DFT results

Task: estimate the r2SCAN on r2SCAN+rVV10 geometries result for a free-standing (111) film of 5 cation layers cut from non-polar orthorhombic (Pbcn) ZrO2 (indexed on a 5.0 × 5.6 × 5.2 Å cell, bare) (remark: not checked against measurements; the Pbcn crystal isn't quite a minimum; it may have no barrier to the lower form; only metastable).
Answer: surface formation energy (mean of both faces) 1.32 J/m², ΔE_tot w.r.t. the bulk P21/c phase 523.9 meV per cation and magnitude of the vacuum potential step across the slab 0.01 eV

Task: estimate the r2SCAN on r2SCAN+rVV10 geometries result for a Pca2_1 HfO2 (111) slab in vacuum (8 cation layers) (P_s along c, 1 × (OH⁻ on the + face, H⁺ on the − face) adsorbed per cell of area 45 Å²) (remark: not checked against measurements).
Answer: surface formation energy (mean of both faces, relative to the crystal and free H2O at 0 K) 1.06 J/m², relative energy (references: bulk monoclinic P21/c and free H2O, 0 K) 247.5 meV per cation, E(parent bulk) − E(monoclinic P21/c bulk) 61.7 meV per cation and E_ads per charge pair put on the faces of the bare film by taking up H2O (negative if favourable) -3.082 eV

Q: What does LDA on r2SCAN+rVV10 geometries give for a free-standing (112) film of 16 cation layers cut from tetragonal (P42/nmc) Hf0.5Zr0.5O2 (indexed on a 3.6 × 3.6 × 5.2 Å cell, Hf and Zr in alternate planes, bare) (remark: not checked against measurements; it may have no barrier to the lower form; only metastable)?
A: The surface formation energy (mean of both faces) is 1.85 J/m², the ΔE_tot w.r.t. the bulk P21/c phase is 349.8 meV per cation and the magnitude of the vacuum potential step across the slab is 0.01 eV.